According to PBEsol, monoclinic PbSn3PdFe [C2] has a volume of 20.1 Å³/atom. At the PBE level, a (001) film of NiSi (about 8 Å thick, with Pt for the outermost Ni) shows a work function φ of 4.69 eV.